Within r2SCAN+rVV10, LuY2ScCl6 (Cm) is found to have a density of 4.14 g/cm³, an energy above competing phases of 0 meV/atom and a cohesive energy of 4.71 eV/atom.

Within anisotropic Eliashberg theory in PBEsol, Ca2Pt (Fm-3m) is found to have a superconducting temperature by anisotropic Eliashberg theory of 0.0 K.

Within r2SCAN, for the best-conducting or the mean polarisation, MgZrPt2 (Fm-3m) (remark: above a zero of ε1 at 2.25 eV that is too damped to count) is found to have an energy of the lowest plasmon for the best-conducting or the mean polarisation of 12.23 eV.

Within r2SCAN, GaThN (Cmcm) (wavelength: 1064, thickness: 10) is found to have a least plasma energy over polarisations of 0.88 eV, a ratio of the second-greatest to the greatest of the three principal plasma energies of 0.97, a width of the clear window above the lowest plasmon of 0.00 eV, a reflectance at 1064 nm of 62 %, a plasmonic quality −ε1/ε2 at 1064 nm of 0.54 and a lightness L* of 63.

Mg2Ni3Si Laves phase was studied in PBEsol, where its phonon-limited resistivity at 300 K equals 13.8 μΩ cm.

Na3CuOTe (I4mm) was studied in HSE06, where its computed least direct gap equals 2.63 eV.

BaMg2Ag4Ge2 (P4/mmm) was studied in phonons alone in r2SCAN, at 300 K, where its mean free path of electrons at 300 K in r2SCAN equals 12.4 nm.

Experiment gives HBO2 (I, cubic, P-43n) a refractive index of 1.619. Within r2SCAN+rVV10 with independent particles and G0W0's gap, at long wavelengths, HBO2 (P2_1) (gap: G0W0, wavelength: 157, thickness: 500) is found to have a long-wave refractive index by independent particles of 1.59 and a long-wave birefringence by independent particles of 0.066.

Within r2SCAN+rVV10 with independent particles and HSE06's gap, at 589 nm, SnWO4 (C2/c) is found to have a birefringence at 589 nm, if that lies below the direct gap of 0.249 and a refractive index at 589 nm, if that lies below the direct gap of 2.48.

RbKSn2F6 (R3) was studied in LDA, static, by perturbation theory, where its powder's static d equals 1.16 pm/V and its largest static d for like polarisations equals 1.77 pm/V.

In the lab, LaOCl (P4/nmm) shows a density of 5.41 g/cm³ (PbFCl type, X-ray density from lattice constants, X-ray diffraction). Within r2SCAN+D4, tetragonal LaOCl is found to have a density of 5.42 g/cm³ and an energy above competing phases of -215 meV/atom.

YAcIn (P63/mmc) was studied in PET-OMat, harmonic, on a structure that the potential relaxed and DFT didn't, where its lowest optical phonon at Γ (negative if imaginary) by a learned potential equals 45 cm⁻¹, its highest phonon at Γ without the LO shift by a learned potential equals 137 cm⁻¹, its lowest phonon among the waves that double the cell (negative if imaginary) by a learned potential equals -34 cm⁻¹, its most imaginary phonon (negative, or 0 if there is none) by a learned potential equals -34 cm⁻¹ and its top of the phonon spectrum by a learned potential equals 140 cm⁻¹.

As measured, SbOCl (monoclinic, P21/c) has a formation enthalpy of -380 kJ/mol (298 K). Within r2SCAN+D4, SbOCl (Pnma) is found to have an energy of formation of -1.30 eV/atom.

Within r2SCAN, Mg6CdIn (P-6m2) is found to have a volume of 21.8 Å³/atom.

In the lab, Ba0.5Sr0.5TiO3 (alloy, Pm-3m) shows an optical gap of 3.96 eV (film). BaSrTi2O6 (Cm) was studied in HSE06, where its computed band gap equals 3.71 eV.

Within r2SCAN, Sc2WN4 (Fd-3m) is found to have an energy of formation of -1.41 eV/atom.